Simulation summary

crystal & system & theory & remark & harmonic wavenumber [1/cm] \\
\hline
a-SiO₂ (4.1 OH/nm²) & band of the bend of OH bonded to Si (mixed with the Si-O stretch of OH bonded to Si; the 2nd highest in wavenumber of 3 such; one mode per cell) at the reacting site before the step (O)2Hf(NEtMe)2* + H2O → (O)2Hf(NEtMe)(OH)* + HNEtMe (earlier: Hf(NEtMe)4 binds at O-H and loses NEtMe as HNEtMe, then the grafted group loses NEtMe as HNEtMe to another O-H), 1.5 nm² cell & r2SCAN+rVV10 & such values missed their lab check in r2SCAN+rVV10; one small patch, and a learned potential made the glass & 920 \\